{"compound": "a free-standing (101) film of 5 cation layers cut from tetragonal (P42/nmc) HfO2", "system": "indexed on a 3.6 × 3.6 × 5.2 Å cell, with 1 HCl taken up on each face per 45 Å² cell", "method": "r2SCAN+rVV10", "remark": "not checked against measurements", "effective coordination number (ECoN) of cation layer 1, counted from the surface (average of the two surfaces)": 5.9, "effective coordination number (ECoN) of cation layer 2, counted from the surface (average of the two surfaces)": 6.8, "effective coordination number (ECoN) of cation layer 3, counted from the surface (average of the two surfaces)": 6.8}
{"compound": "free-standing (111) slab of monoclinic (P21/c) Hf0.5Zr0.5O2 with 5 cation layers", "system": "alternating Hf and Zr planes, +3% biaxial strain, clean surfaces", "method": "r2SCAN+rVV10", "remark": "not checked against measurements", "effective coordination number (ECoN) of cation layer 1, counted from the surface (average of the two surfaces)": 5.2, "effective coordination number (ECoN) of cation layer 2, counted from the surface (average of the two surfaces)": 6.6, "effective coordination number (ECoN) of cation layer 3, counted from the surface (average of the two surfaces)": 6.6}
{"compound": "a free-standing (010) film of 6 cation layers cut from polar orthorhombic (Pca21) ZrO2", "system": "polar axis c, with 1 HF taken up on each face per 27 Å² cell", "method": "r2SCAN+rVV10", "remark": "not checked against measurements", "effective coordination number (ECoN) of cation layer 1, counted from the surface (average of the two surfaces)": 5.9, "effective coordination number (ECoN) of cation layer 2, counted from the surface (average of the two surfaces)": 6.8, "effective coordination number (ECoN) of cation layer 3, counted from the surface (average of the two surfaces)": 6.8}